TiPt5Si (space group P4/mmm) | DFT (r2SCAN) | compression modulus: 246 GPa